Calculated properties

According to derived from displacements and Berry phases for the dielectric response (r2SCAN), AgZn(SeO4)2 in C2/m has an ω_min of the polar optical modes of 97 cm-1.
At the derived from displacements and Berry phases for the dielectric response (r2SCAN) level, ScCrB2O6 in R-3 shows an ω_min of the polar optical modes of 217 cm-1.
According to derived from displacements and Berry phases for the dielectric response (r2SCAN+U), Li4Ni3Mn(PO4)4 in Pm has an ω_min of the polar optical modes of 173 cm-1.
According to derived from displacements and Berry phases for the dielectric response (r2SCAN+U), stoiberite (V2Cu5O10) has an ω_min of the polar optical modes of 35 cm-1.
According to derived from displacements and Berry phases for the dielectric response (r2SCAN), CrScTeO6 in P-31c has an ω_min of the polar optical modes of 205 cm-1.
According to derived from displacements and Berry phases for the dielectric response (r2SCAN+U), Ti3Cu2O8 in C2/m has an ω_min of the polar optical modes of 108 cm-1.
According to derived from displacements and Berry phases for the dielectric response (r2SCAN+U), orthorhombic Mo3Cr2O12 has an ω_min of the polar optical modes of 319 cm-1.
At the derived from displacements and Berry phases for the dielectric response (r2SCAN) level, MnMgTe2 in I-42d shows an ω_min of the polar optical modes of 183 cm-1.
According to derived from displacements and Berry phases for the dielectric response (r2SCAN+U), Ni9MgO10 in P-1 has an ω_min of the polar optical modes of 361 cm-1.
At the derived from displacements and Berry phases for the dielectric response (r2SCAN+U) level, γ-WFe2O6 shows an ω_min of the polar optical modes of 39 cm-1.
At the derived from displacements and Berry phases for the dielectric response (r2SCAN) level, Zr5YO12 in P1 shows an ω_min of the polar optical modes of 91 cm-1.
At the derived from displacements and Berry phases for the dielectric response (r2SCAN+U) level, tetragonal Cu3YBa2O6 shows an ω_min of the polar optical modes of 97 cm-1.
According to derived from displacements and Berry phases for the dielectric response (r2SCAN+rVV10), Ra2CoO3 in Immm has an ω_min of the polar optical modes of 82 cm-1.
According to derived from displacements and Berry phases for the dielectric response (r2SCAN), Cr8O21 in P1 has an ω_min of the polar optical modes of 325 cm-1.
At the derived from displacements and Berry phases for the dielectric response (r2SCAN) level, RuLuSr2O6 in P21/c shows an ω_min of the polar optical modes of 89 cm-1.
At the derived from displacements and Berry phases for the dielectric response (r2SCAN) level, IrSrO4 in C2/c shows an ω_min of the polar optical modes of 82 cm-1.
At the derived from displacements and Berry phases for the dielectric response (r2SCAN+U) level, trirutile WCr2O6 shows an ω_min of the polar optical modes of 247 cm-1.
At the derived from displacements and Berry phases for the dielectric response (r2SCAN+U) level, TiLiNa2F6 in P21/c shows an ω_min of the polar optical modes of 92 cm-1.
According to derived from displacements and Berry phases for the dielectric response (r2SCAN), CuZnW2O8 in P1 has an ω_min of the polar optical modes of 81 cm-1.
At the derived from displacements and Berry phases for the dielectric response (r2SCAN+U) level, Cu2CoSiO5 in C2/m shows an ω_min of the polar optical modes of 112 cm-1.
At the derived from displacements and Berry phases for the dielectric response (r2SCAN) level, OsYSr2O6 in P21/c shows an ω_min of the polar optical modes of 97 cm-1.
At the derived from displacements and Berry phases for the dielectric response (r2SCAN+U) level, Mo3Gd2O12 in C2/c shows an ω_min of the polar optical modes of 104 cm-1.
According to derived from displacements and Berry phases for the dielectric response (r2SCAN), MnMg3Te4 in I-42m has an ω_min of the polar optical modes of 179 cm-1.
At the derived from displacements and Berry phases for the dielectric response (r2SCAN+U) level, NiLiPO4 in Pnma shows an ω_min of the polar optical modes of 222 cm-1.